According to HSEsol, Cd$_3$Hg$_2$Te$_6$Zn (P3m1, No. 156) has a calculated electronic band gap of 0.75 eV.
According to rev-vdW-DF2, B$_3$GaN$_4$ (Imm2, No. 44) (at 6 GPa) has a calculated electronic band gap of 0.84 eV.
According to DFT-HSE06, Mg$_2$N$_4$SiTi (Pmn2$_1$, No. 31) (+1.5% biaxial strain in the (001) plane) has a calculated electronic band gap of 3.90 eV.
According to DFT-HSE06, vacancy-ordered double perovskite Rb2PtCl6 (Fm-3m) (+1% biaxial strain in the (001) plane) has a calculated electronic band gap of 3.28 eV.
According to rVV10, Si$_2$Te (Cmcm, No. 63) has a calculated electronic band gap of 0.00 eV.
At the HISS level, GaInLa$_6$Mn$_2$S$_{14}$ (P3, No. 143) (spins ferromagnetic) shows a calculated electronic band gap of 3.33 eV.
According to DFT-HSE06, Al$_3$Au$_5$ (Cmmm, No. 65) has a calculated electronic band gap of 0.00 eV.
According to AM05, Fe$_2$HfO (Cmmm, No. 65) (spins parallel) has a calculated electronic band gap of 0.00 eV.
At the DFT-r2SCAN level, Zn2WO4 (C2/c) shows a calculated electronic band gap of 1.36 eV.
According to MS0, GeS$_{10}$SiTl$_4$ (P1, No. 1) has a calculated electronic band gap of 1.43 eV.
According to DFT-HSE06, BiBrCaSe$_2$ (C2/m, No. 12) (-1.5% biaxial strain in the (001) plane) has a calculated electronic band gap of 2.32 eV.
According to evGW@r²SCAN, rutile SnO2 (P42/mnm) (remark: doubtful: differences from other cells or methods may come from unequal k-meshes, smearings or other settings) has a calculated electronic band gap of 3.60 eV. As measured, it has a band gap of 3.6 eV (n-type).
At the DFT-PBEsol level, TaNb3As4 (Cm) shows a calculated electronic band gap of 0.00 eV.
At the OFR2 level, SrCa3Pt2Pd (R3m) (R3m order with 50% unlike pairs) shows a calculated electronic band gap of 0.00 eV.
At the DFT-HSE06 level, La$_2$LiO$_6$Ta (P2$_1$/c, No. 14) (at 12 GPa) shows a calculated electronic band gap of 5.65 eV.
At the r²SCAN+D3(BJ)-ATM level, SSe$_6$TeW$_4$ (P1, No. 1) shows a calculated electronic band gap of 0.00 eV.